Nd2US5 (Pnma), (011) facet, top layer Nd, then S, from the bulk band edges by DFT (r2SCAN) (remark: 4f levels left out) => VBM depth below vacuum 3.77 eV
Ca6GaN5 (P6_3/mcm), (0001) facet, top layer a half layer of Ca, then 2 N, from the bulk band edges by hybrid DFT (HSE06) (remark: The ionisation energy lies outside the usual range, so it may be wrong) => VBM depth below vacuum 2.32 eV
GdTa3O9 (P21/m), (10-1) surface, ending in Gd over 2 O, from the bulk band edges by hybrid DFT (HSE06) => VBM depth below vacuum 7.03 eV
Na3Mn2SbO6 (C2/m), (10-1) facet, top layer O, then Na3Mn2SbO4, from the bulk band edges by hybrid DFT (HSE06) => VBM depth below vacuum 4.59 eV
Rb4P2S6·6H2O (P2_1/c), (11-1) facet, top layer 4 H (out of RbS2H4), then O, O (out of RbO), Rb, Rb (out of RbO), RbS2 (out of RbS2H4) and H, from the bulk band edges by hybrid DFT (HSE06) => VBM depth below vacuum 4.84 eV
Cu2NiMn3O8 (R-3m), (10-11) facet, top layer a half layer of Mn, then Cu, from the bulk band edges by hybrid DFT (HSE06) => VBM depth below vacuum 3.75 eV
Cd4OS3 (Pmn2_1), (110) facet, top layer S, then Cd and S, from the bulk band edges by hybrid DFT (HSE06) => VBM depth below vacuum 6.87 eV
sulvanite Cu3VS4 (P-43m), (100) surface, ending in half a plane of Cu over 2 S, from the bulk band edges by hybrid DFT (HSE06) => VBM depth below vacuum 4.99 eV
Pr2Ta2O7Cl2 (C2/m), (010) facet, top layer Pr2Ta2O7Cl2, then Pr2Ta2O7Cl2, from the bulk band edges by DFT (r2SCAN) (remark: 4f levels left out) => VBM depth below vacuum 6.57 eV
AgOF (P-1), (001) facet, top layer a half layer of O, then a half layer of O and Ag, from the bulk band edges by hybrid DFT (HSE06) => VBM depth below vacuum 5.98 eV
Cu2MgSiSe4 (I-42m), (105) facet, top layer Cu, then Se and Mg, from the bulk band edges by hybrid DFT (HSE06) => VBM depth below vacuum 5.66 eV
Ba2ZnS3 (Pnma), (100) facet, top layer a half layer of Ba, then S, from the bulk band edges by hybrid DFT (HSE06) => VBM depth below vacuum 5.04 eV
LaCrTeO6 (P-31c), (0001) facet, top layer a half layer of La, then 3 O, from the bulk band edges by r²SCAN+U => VBM depth below vacuum 3.86 eV
Ba5In2Al2IrO13Cl (P6_3/mmc), (0001) facet, top layer a half layer of BaOCl, then Al, from the bulk band edges by DFT (r2SCAN) => VBM depth below vacuum 4.78 eV
luzonite Ga3AlAs4 (P-43m), (110) surface, ending in Ga2As2 over GaAlAs2, from the bulk band edges by hybrid DFT (HSE06) => VBM depth below vacuum 5.45 eV
Mg2Cd2TeSe3 (C2), (001) surface, ending in half a plane of Cd over Te, from the bulk band edges by r²SCAN+rVV10 => VBM depth below vacuum 6.05 eV